When N4 Nb1 Ta3 (C2/m, No. 12) is calculated with GGA-PBEsol, the computed energy band gap is 0.0 eV.